{"compound": "NiGa5(001) slab", "space_group": "I4/mcm, No. 140", "system": "no spin", "method": "r2SCAN meta-GGA", "work function φ [eV]": 4.8}
{"compound": "Y3As2S(103) slab", "space_group": "Immm, No. 71", "method": "r2SCAN+rVV10", "work function φ [eV]": 3.0}
{"compound": "Nd2Co2In(301) slab", "space_group": "P4/mbm, No. 127", "method": "r2SCAN meta-GGA", "work function φ [eV]": 3.3}
{"compound": "YZr", "space_group": "Pbcm", "system": "(100) surface", "method": "r2SCAN meta-GGA", "work function φ [eV]": 2.7}